Simulation summary

HSE06-D3(BJ)//r2SCAN+rVV10 with a CCSD(T) cluster correction gives the etch step (*O)3SiF + HF(g) → (*O)2SiF2 + *OH (HF breaking the Si-O back bond) on (101) face of low cristobalite (SiO2) bearing 4.9 F atoms per nm² (1.63 nm² surface cell) (remark: not checked against measurements) a pre-reaction adsorption energy (negative = favorable) of -0.16 eV and an energy of reaction (infinitely separated reactants to product) of 0.20 eV.

RPBE//r2SCAN+rVV10 predicts that the etch step (*Si)SiF3 + H2O(g) → *SiH + SiF3(OH)(g) (H2O breaking the last Si-Si back bond) on Si(111) capped by a monolayer of H, one on each topmost Si (1.15 nm² surface cell) (remark: not checked against measurements) has a pre-reaction adsorption energy, negative for a bound state of 0.04 eV, a net reaction energy including product desorption, relative to the separated reactants of -0.91 eV, a ΔE from separated reactants to adsorbed products, prior to desorption of -0.81 eV and an E_des of the gaseous product of -0.10 eV.